First-principles data

When Bi2Cd2Rb [I4/mmm] is calculated with r2SCAN meta-GGA, the volume is 33.9 Å³/atom.